Calculated properties

PBEsol gives a (100)-oriented Hf<sub>8</sub>Al surface in #139 (9.4 Å thick) a density of states within about 0.2 eV of the Fermi energy of 1.093 states/eV per atom.
SOGGA predicts that a (110)-cut slab of Y<sub>2</sub>CuGa (about 7 Å thick, with gold in place of the outermost gallium) has a density of states within about 0.2 eV of the Fermi energy of 0.824 states/eV per atom.
HSEsol+SOC gives a (100)-oriented HfTi<sub>2</sub>O surface in #65 (11.4 Å thick) a density of states within about 0.2 eV of the Fermi energy of 0.489 states/eV per atom.
PBEsol predicts that a (100)-oriented Hf<sub>5</sub>RhSb<sub>2</sub> surface in #140 (10.9 Å thick) has a density of states within about 0.2 eV of the Fermi energy of 1.025 states/eV per atom.
rMS-RPBEl predicts that a (11-20)-cut slab of La<sub>2</sub>SbSe (≈9-Å-thick layer, film plane {110} in the underlying cubic frame) has a density of states within about 0.2 eV of the Fermi energy of 0.475 states/eV per atom.
PBEsol predicts that a (311)-oriented Au surface in #229 (9.3 Å thick) (remark: doubtful) has a density of states within about 0.2 eV of the Fermi energy of 0.285 states/eV per atom.
r²SCAN+rVV10 predicts that a (10-10)-oriented ScAl<sub>2</sub> surface in #194 (9.2 Å thick) has a density of states within about 0.2 eV of the Fermi energy of 0.715 states/eV per atom.
PBEsol predicts that Li2HgHF6 in C2/m has a density of states within about 0.2 eV of the Fermi energy of 0.314 states/eV per atom, a Hill-averaged shear modulus G<sub>H</sub> of 22.73 GPa, a VRH Young's modulus of 59.07 GPa, a Poisson's ratio (Voigt–Reuss–Hill average) of 0.299, a v<sub>L</sub> (polycrystal) of 3.968 km/s and an isotropic aggregate V<sub>S</sub> of 2.123 km/s.
HSE06+D3(BJ) predicts that ZrNb<sub>2</sub>Te<sub>6</sub> in #12 has a density of states within about 0.2 eV of the Fermi energy of 0.393 states/eV per atom.
r²SCAN predicts that a (001)-oriented Ti<sub>8</sub>C<sub>2</sub>N surface in #12 (13.4 Å thick) has a density of states within about 0.2 eV of the Fermi energy of 0.871 states/eV per atom.
r²SCAN+SOC predicts that a (11-20)-oriented NbW<sub>4</sub>Mo surface in #156 (9.0 Å thick) (remark: doubtful) has a density of states within about 0.2 eV of the Fermi energy of 0.614 states/eV per atom.
r²SCAN gives the (11-20) surface of SrIrZn2 in R-3m (4.3 Å film) a density of states within about 0.2 eV of the Fermi energy of 0.423 states/eV per atom.
r²SCAN predicts that a (11-20)-oriented Ti<sub>2</sub>V<sub>2</sub>CN<sub>3</sub> surface in #166 (7.4 Å thick) has a density of states within about 0.2 eV of the Fermi energy of 0.553 states/eV per atom.
optB86b-vdW predicts that HfTiAg<sub>2</sub> in #99 has a density of states within about 0.2 eV of the Fermi energy of 0.592 states/eV per atom and an average Fermi velocity of 3.999 10⁵ m/s.
r²SCAN+rVV10 gives a (001)-oriented Cr<sub>3</sub>C surface in #62 (11.2 Å thick) a density of states within about 0.2 eV of the Fermi energy of 0.721 states/eV per atom.
vdW-DF-cx gives a (11-20)-cut slab of MgScIr<sub>2</sub>Ga<sub>2</sub> (about 9 Å thick, with germanium in place of the outermost gallium) (remark: doubtful) a density of states within about 0.2 eV of the Fermi energy of 0.462 states/eV per atom.